DFT results

Crystal  Space group  Case  Method  Remark  Result
Sn₃Pb₃S₄Se₂  P3m1  -  r2SCAN  doubtful: the cells may differ in a second way, such as a distortion that only some of them made, so their differences needn't come from the stated change  mean atomic volume 27 Å3/atom
NaCuNiSe2  Cm  -  PBEsol+DMFT  -  largest paramagnetic-state d-shell local moment at long times 0.341 Bohr magnetons; largest instantaneous d-electron local moment 1.029 Bohr magnetons; quasiparticle mass enhancement 1.613
hafnium indium nitride (Hf₅In₂N₃)  R3̄m  -  r2SCAN  -  ρ_calc 12.41 g/cm³; average nearest-neighbor distance ⟨dNN⟩ 2.412 angstrom; unit cell dimension a 3.203 angstrom; unit-cell edge length c 52.58 angstrom; mean first-shell distance at the Hf site 2.251 angstrom
Re-Ni compound ReNi₇  P6̄m2  -  r2SCAN  -  ρ_calc 11.32 g/cm³; average nearest-neighbor distance ⟨dNN⟩ 2.485 angstrom; unit cell dimension a 4.979 angstrom; unit-cell edge length c 4.080 angstrom; ⟨d⟩ from the Re site to its 12 NNs 2.494 angstrom
uranium copper phosphide (UCu₂P₂)  P3̄m1  ε_biax = +0.75% in the (101̄0) plane  TM  -  magnetic moment 0.4 μ_B/atom
SnHf2S2Se4  P3m1  -  OFR2  -  CBM effective mass 0.47 m₀
platinum silver fluoride (PtAgF₄)  C2/m  -  PBEsol  -  ΔHf -1.0 eV/atom
barium silver zinc antimonide (BaAg₂ZnSb)  Imm2  -  HSE06  -  N(E) within ~0.2 eV of EF 0.259 states/eV per atom
CaLi₂AsP  Cm  -  HSE06  doubtful: it includes the strain energy of another functional's geometry  ΔHf -0.9 eV/atom
palladium thallium antimonide (Pd₆TlSb)  P4/mmm  -  PET-OMAD-S (machine-learned potential)  without LO-TO splitting  ω_max(Γ) 197 cm⁻¹
Ti-Mo-Al-Co compound Ti₃MoAlCo  Amm2  -  PBEsol  -  mean atomic volume 15 Å3/atom
Mg₃Zn₃Se₅Te  C2/m  -  PBEsol  -  calculated band-gap energy 0.0 eV